Computed values

diamond-cubic Ge, $\mathrm{Hg_{Ge}}$ center, at the measured lattice, charge 0, spin 1, about C3v symmetry, nucleus: Ge with 4 Ge at 2.44 to 2.46 Å, 4.01 Å from the atom with the most spin, mean of 6 alike by DFT-HSE06 (remark: the ground state is unsure; probably depends on the cell's size; sensitive to the k-mesh; the isotropic part lacks core polarization) -> germanium-73 hyperfine tensor eigenvalue closest to zero 0.49 MHz, principal HFCC A(⁷³Ge), intermediate in magnitude 0.82 MHz, germanium-73 hyperfine interaction along the principal axis of strongest coupling -2.44 MHz